Simulation summary

formula; space group; system; lab value; method; remark; result
ordered Ta2Se0.5Te0.5; -; freestanding sheet; -; DFT-PBEsol; -; calculated band gap 0.0 eV
Sc8AlInN10; P4/m, tetragonal; shear strain of +1.5% between the [110] and [001] directions; -; DFT-PBEsol; -; "mean distance to the closest neighbouring atom 2.175 Å; shortest center-to-vertex distance in the Sc coordination polyhedron 2.154 Å; longest center-to-vertex distance in the Sc coordination polyhedron 2.304 Å"
TaVCSi; R3m, rhombohedral; -; -; DFT-PBE; -; cell volume per atom 13 Å3/atom
WZ InP; -; -; InP (F-43m): shear modulus 34 GPa, Young's modulus 95 GPa (polycrystal); DFT-PBE; -; "arithmetic mean of the Voigt and Reuss shear moduli 31.33 GPa; Young's modulus E in the Hill approximation 80.09 GPa; C11 105.5 GPa; C12 42.68 GPa; C13 30.98 GPa"
Ba2LaCu3O7; Pmmm, orthorhombic; -; -; PET-MAD-S 1.6 (machine-learned potential); -; cell volume per atom 14 Å3/atom
PbAl2ZrO6; R32; -; -; MACE-MPA-0 (machine-learned potential); without LO-TO splitting; highest phonon wavenumber at q = 0 (without LO–TO splitting) 739 1/cm
NaScZn4P4; P2/m, monoclinic; -; -; DFT-r2SCAN; without LO-TO splitting; highest phonon wavenumber at q = 0 (without LO–TO splitting) 343 1/cm
KLiTa2O6; R3m, rhombohedral; -; -; DFT (LDA); doubtful: it includes the strain energy of another functional's geometry; E_f -2.5 eV atom⁻¹
TaNbW2C2N2; Pmm2, orthorhombic; +1.5% equibiaxial strain in (001); -; DFT-PBE; -; average DOS within approximately ±0.2 eV of the Fermi level 0.108 states/eV per atom
Ca2HfSnO6; Fm-3m, cubic; lattice fixed to that of Sr2HfSnO6; -; HSE06@PBE; -; calculated band gap 5.2 eV
ZrTaNbN3; Amm2, orthorhombic; -; -; PET-OMat-S (machine-learned potential); -; "arithmetic mean of the Voigt and Reuss shear moduli 152.2 GPa; Young's modulus E in the Hill approximation 389.9 GPa"
LiGaS2; P21, monoclinic; -; LiGaS2 (Pna21): density 2.94 g/cm³ (calculated X-ray density); DFT-PBEsol; -; "mass density 2.878 g/cm3; mean distance to the closest neighbouring atom 2.282 Å; lattice constant a 6.542 Å; lattice parameter b 6.192 Å; c-axis length 8.020 Å; interaxial angle β in the conventional cell 90.05 °"
LiCdIn2; F-43m; -; -; revPBE; doubtful; "average DOS within approximately ±0.2 eV of the Fermi level 0.496 states/eV per atom; average Fermi velocity 9.822 10⁵ m/s"
Li2Cr2CS; P4mm, tetragonal; -; -; MACE-MPA-0 (machine-learned potential); without LO-TO splitting; highest phonon wavenumber at q = 0 (without LO–TO splitting) 418 1/cm
Sc2InGaO6; Cm, monoclinic; -; -; DFT-PBE; -; calculated direct band gap 2.849 eV
Co3PdSi4; R3, rhombohedral; -2% equibiaxial strain in (10-10); -; DFT-PBEsol; -; "average DOS within approximately ±0.2 eV of the Fermi level 0.409 states/eV per atom; energy relative to the unstrained structure 11.08 meV/atom; average in-plane stress (σ_xx + σ_yy)/2 (tensile > 0) -7.892 GPa"
AuAlSe2; R3m, rhombohedral; -; -; PET-OMat-S (machine-learned potential); -; E_f -0.4 eV atom⁻¹
ordered TaAs0.5P0.5; Imm2, orthorhombic; -1% equibiaxial strain in (001); -; MACE-MPA-0 (machine-learned potential); -; cell volume per atom 16 Å3/atom
CaZn3O4; Pm, monoclinic; -; -; DFT-PBEsol; -; calculated direct band gap 1.200 eV
Li2CaGeO4; I-42m, tetragonal; -1% equibiaxial strain in (001); -; GW (G0W0 from PBE); -; calculated direct band gap 6.771 eV
Ti3VO8; Cm, monoclinic; -1% equibiaxial strain in (001); -; DFT-PBEsol; -; "lattice constant a 11.97 Å; lattice parameter b 3.677 Å; c-axis length 6.553 Å; mass density 3.882 g/cm3; mean distance to the closest neighbouring atom 1.828 Å; shortest center-to-vertex distance in the V coordination polyhedron 1.784 Å"
CaZn2CdO4; Pm, monoclinic; -; -; DFT-PBEsol; doubtful; directionally averaged hole effective mass (harmonic mean) 1.755 mₑ
InBPAs; Pmm2, orthorhombic; -; -; PET-MAD-S 1.6 (machine-learned potential); without LO-TO splitting; highest phonon wavenumber at q = 0 (without LO–TO splitting) 619 1/cm
Si2CSn; Pmm2; at 5 GPa; -; DFT-PBEsol; -; "longest center-to-vertex distance in the Sn coordination polyhedron 2.202 Å; ΔV/V -4.277 %"